DFT results

Task: estimate the LAK on r2SCAN geometries result for an O atom (bonded to 1 In and 2 Ga at 1.86 to 2.23 Å) in a-InGaZnO4 model prepared by cooling at 270 K/ps (melt-quench model no. 3, without defects) (remark: such values missed their lab check; a learned potential made the glass).
Answer: quadrupole coupling C_Q of ¹⁷O 5.04 MHz